Calculated properties

When a free-standing 2D crystal of monoclinic ordered Hf0.75Zr0.25S2 (P2/m, monoclinic) (number of layers: 1) is calculated with PET-OMat-S+D3(BJ) (machine-learned potential), the formation enthalpy is -1.60 eV/atom.

When the (001) surface of CdO (Fm-3m) (18.8 Å film) is calculated with DFT-LDA, the density of states within about 0.2 eV of the Fermi energy is 0.215 states/eV per atom.

We ran PBE+D4 on rhombohedral SbGaSe2Te (R3m, rhombohedral) and found that its V/N is 25.3 Å3/atom.

We ran WC on Zn substituting for Al in Fe3Al (Fm-3m) (1 in 8) and found that its total spin moment per cell is 46.1 μB and its maximum local spin moment is 2.306 μB.

We ran GGA-PBE on monoclinic Al2InScN4 (Pm, monoclinic) and found that its average distance from In to its 4 nearest neighbors is 2.165 angstrom and its average distance from Sc to its 4 nearest neighbors is 2.103 angstrom.

We ran GGA-PBE on AlGaAsSb (Pm) and found that its formation enthalpy is -0.25 eV/atom.

When LuCl3 (C2/m) is calculated with PBE+D3(BJ), the εs is 5.7.

We ran r²SCAN on a neutral missing nickel atom (v_Ni) (site 2 of 2) in orthorhombic Ni3CoSi8 (Cmmm, orthorhombic) (24 atoms per supercell) and found that its density of states within about 0.4 eV of the Fermi energy is 0.225 states/eV per atom.

When triclinic ordered ZrSe0.75S1.25 (P1, triclinic) is calculated with PET-MAD-S 1.6 (machine-learned potential), the formation enthalpy is -1.64 eV/atom.

We ran PBE+D3(BJ) on a free-standing 2D crystal of monoclinic ZrHf2Se3Te3 (Cm, monoclinic) (2L) and found that its average distance from each atom to its closest neighbor is 2.734 angstrom, its geometric thickness (center to center of the outermost atoms) is 10.13 angstrom and its average spacing between neighboring layers is 6.435 angstrom.

We ran GGA-PBEsol on the (111) surface plane of L12 Pt3Ti (11.3 Å thick) and found that its density of states within about 0.2 eV of the Fermi energy is 0.472 states/eV per atom.

When monoclinic In5AlP3As3 (Cm, monoclinic) is calculated with GGA-PBEsol, the calculated band gap is 0.25 eV.

We ran DFT-LDA on an indium atom occupying a strontium lattice site (In_Sr) in fluorite-type SrF2 (1/8 substitution) and found that its total spin moment per cell is 0.927 μB and its maximum local spin moment is 0.346 μB.

We ran MACE-MPA-0 (machine-learned potential) on orthorhombic NiIrSi2 (Pmn2_1, orthorhombic) (remark: without LO-TO splitting) and found that its highest optical phonon frequency at Γ is 439 cm-1.

We ran GGA-PBE on the (11-20) surface of B2NP (R3m) (7.3 Å film) and found that its average distance from each atom to its closest neighbor is 1.636 angstrom, its z_max − z_min of the slab's atomic positions is 6.631 angstrom and its minimum distance between any two atoms is 1.479 angstrom.

We ran GGA-PBE on a lead atom occupying a niobium lattice site (Pb_Nb) (next to 3 C and 3 N) in trigonal Nb2TaCN2 (P3m1, trigonal) (1/8 substitution) and found that its ΔE_sub is 6.32 eV.

When the (110) surface of Fe2PtPd (Pmmm) (8.7 Å film) is calculated with GGA-PBEsol, the density of states within about 0.2 eV of the Fermi energy is 0.892 states/eV per atom and the DOS spin polarization near EF is -60.49 %.

We ran GGA-PBEsol on the (010) surface plane of orthorhombic NiAsP (Pca2_1, orthorhombic) (5.6 Å thick) (remark: doubtful) and found that its density of states within about 0.2 eV of the Fermi energy is 0.155 states/eV per atom.

We ran DFT-LDA on the (010) surface plane of orthorhombic TiZrPb2O6 (Amm2, orthorhombic) (16.1 Å thick) and found that its electron affinity is 3.39 eV.

We ran PW91 on an iodine atom occupying a chlorine lattice site (I_Cl) (site 2 of 3) in orthorhombic AgNa4Cl5 (Immm, orthorhombic) (1/15 substitution) (remark: doubtful: it includes the strain energy of another functional's geometry) and found that its ΔE_sub is 0.88 eV.

When the (110) surface plane of monoclinic LiAsSe2 (C2/m, monoclinic) (10.9 Å thick) is calculated with GGA-PBEsol, the E_vac − E_VBM is 5.11 eV.

We ran PBE+D3(BJ) on a chromium atom occupying a molybdenum lattice site (Cr_Mo) in hexagonal MoWS2Se2 (P-6m2, hexagonal) (1/4 substitution) (remark: doubtful) and found that its length of lattice vector a is 3.202 angstrom, its cell length c is 12.38 angstrom, its average bond length at the dopant site (6 nearest neighbors) is 2.336 angstrom and its ΔV/V (per-atom volumes) is -1.075 %.

When tetragonal Ga2NaKTe4 (I422, tetragonal) is calculated with GGA-PBEsol, the V/N is 29.3 Å3/atom.

We ran PW91 on Ag5NiSn2 (Pmm2) and found that its formation enthalpy is 0.07 eV/atom.